DFT results

## Ba2NiO2F2 (space group I4/mmm)
optB88-vdW results
remark: doubtful: it includes the strain energy of another functional's geometry
energy of formation: -2.90 eV/atom

## Hf3SSe3Te2 (space group Cm)
HSE results
remark: doubtful: it includes the strain energy of another functional's geometry
energy of formation: -1.38 eV/atom

## Hf5S4 (space group I4/m)
HSE results
energy of formation: -1.19 eV/atom

## HfV2In (space group P4/mmm)
RPA@r2SCAN results
remark: not the ground state; doubtful
energy of formation: 0.08 eV/atom

## Sc3HfAg4 (space group I4/mmm), I4/mmm ordered phase, 50% dissimilar pairs
AM05 results
remark: doubtful: it includes the strain energy of another functional's geometry
energy of formation: -0.17 eV/atom

## AcOH (space group R-3m)
MACE-MPA-0 (machine-learned potential) results
energy of formation: -2.22 eV/atom

## In3RbNa2BiAs (space group P3m1)
PET-MAD-S 1.6 (machine-learned potential) results
energy of formation: -0.20 eV/atom

## TiWMoSe6 (space group P3m1)
GGA-PBEsol results
remark: doubtful: it includes the strain energy of another functional's geometry
energy of formation: -0.74 eV/atom

## Fe2PdNi5 (space group Pmmm)
r²SCAN results
remark: doubtful: it includes the strain energy of another functional's geometry
energy of formation: -0.10 eV/atom

## Ba2ZnAl (space group Imm2)
PET-OMat-S (machine-learned potential) results
energy of formation: -0.15 eV/atom

## GeZrTi2O8 (space group P422)
HSE results
remark: doubtful: it includes the strain energy of another functional's geometry
energy of formation: -2.67 eV/atom

## Y5SbBi4 (space group I4/m)
GGA-PBEsol results
energy of formation: -1.01 eV/atom

## Fe9Ge (space group C2/m)
r²SCAN results
remark: doubtful: it includes the strain energy of another functional's geometry
energy of formation: -0.04 eV/atom

## sodium oxide (Na2O) (space group P63mc)
HSE results
energy of formation: -1.10 eV/atom
measured: Na2O (Fm-3m): formation enthalpy -415.9 kJ/mol (298 K)

## SnSi4CGe4 (space group I-4m2)
WC results
remark: doubtful: it includes the strain energy of another functional's geometry
energy of formation: 0.27 eV/atom

## Au2N2C2SO (space group Pm)
rev-vdW-DF2 results
energy of formation: 0.10 eV/atom

## NbAs2 (space group Pa-3)
MS2 results
remark: doubtful: it includes the strain energy of another functional's geometry
energy of formation: 0.17 eV/atom

## CoAgSn2 (space group P-3m1)
r²SCAN results
energy of formation: 0.11 eV/atom

## IrCoZnGa (space group F-43m)
LDA results
energy of formation: -0.29 eV/atom

## Mg2AlBiO6 (space group R3)
r²SCAN results
energy of formation: -2.37 eV/atom

## Rh3Ni3Ag2Al8 (space group P4/mmm)
BEEF-vdW results
energy of formation: -0.59 eV/atom

## Ti2ZnN MAX phase
LAK results
remark: doubtful: it includes the strain energy of another functional's geometry
energy of formation: -1.06 eV/atom

## Ta2Hf3CrN6 (space group C2/m)
LDA results
remark: doubtful: it includes the strain energy of another functional's geometry
energy of formation: -1.64 eV/atom

## Na2CdCl4 (space group C2/m)
GGA-PBEsol results
energy of formation: -1.49 eV/atom